{"compound": "MnGeO4", "space_group": "Cmmm", "method": "r²SCAN+U", "field gradient Vzz (Mn) [×10²¹ V/m²]": -1.17, "field gradient's asymmetry (Mn)": 0.25, "quadrupole coupling size (Mn) [MHz]": 9.37, "highest NQR line (Mn) [MHz]": 2.78, "field gradient Vzz (Ge) [×10²¹ V/m²]": -3.48, "field gradient's asymmetry (Ge)": 0.56}
{"compound": "FeCo2AuN", "space_group": "P4/mmm", "method": "r²SCAN", "field gradient Vzz (N) [×10²¹ V/m²]": 0.25, "field gradient's asymmetry (N)": 0.00, "quadrupole coupling size (N) [MHz]": 0.125, "highest NQR line (N) [MHz]": 0.094}
{"compound": "ZrPdAs2", "space_group": "No. 129", "method": "r²SCAN", "field gradient Vzz (Zr) [×10²¹ V/m²]": -1.36, "field gradient's asymmetry (Zr)": 0.00, "quadrupole coupling size (Zr) [MHz]": 5.79, "highest NQR line (Zr) [MHz]": 1.74}
{"compound": "TiMn2GaC2", "space_group": "No. 194", "method": "r²SCAN", "field gradient Vzz (Ti) [×10²¹ V/m²]": 1.16, "field gradient's asymmetry (Ti)": 0.00, "quadrupole coupling size (Ti) [MHz]": 6.90, "highest NQR line (Ti) [MHz]": 1.48, "field gradient Vzz (Mn) [×10²¹ V/m²]": -1.31, "field gradient's asymmetry (Mn)": 0.00}
{"compound": "ordered W5Ge0.5Si2.5", "space_group": "No. 97", "method": "r²SCAN", "field gradient Vzz (Ge) [×10²¹ V/m²]": 8.77, "field gradient's asymmetry (Ge)": 0.00, "quadrupole coupling size (Ge) [MHz]": 41.6, "highest NQR line (Ge) [MHz]": 6.93}
{"compound": "YCu3V4O12", "space_group": "No. 12", "method": "r²SCAN+U", "field gradient Vzz (Y) [×10²¹ V/m²]": 1.08, "field gradient's asymmetry (Y)": 0.35}
{"compound": "MoRu2Zn", "space_group": "No. 123", "method": "r²SCAN", "field gradient Vzz (Mo) [×10²¹ V/m²]": 3.46, "field gradient's asymmetry (Mo)": 0.00, "quadrupole coupling size (Mo) [MHz]": 1.84, "highest NQR line (Mo) [MHz]": 0.553, "field gradient Vzz (Ru) [×10²¹ V/m²]": -3.68, "field gradient's asymmetry (Ru)": 0.00}
{"compound": "RbNa2Ge17", "space_group": "No. 227", "method": "r²SCAN", "field gradient Vzz (Rb) [×10²¹ V/m²]": 0.00, "field gradient Vzz (Na) [×10²¹ V/m²]": -0.04, "field gradient's asymmetry (Na)": 0.00, "quadrupole coupling size (Na) [MHz]": 0.101, "highest NQR line (Na) [MHz]": 0.051}